First-principles data

BeAg₂GeSe₄ (space group I4̄2m)
functional: HISS
theoretical bandgap: 1.36 eV

MgCd₂Zn₃Te₆ (space group P3m1)
functional: mBJ
theoretical smallest direct gap: 1.938 eV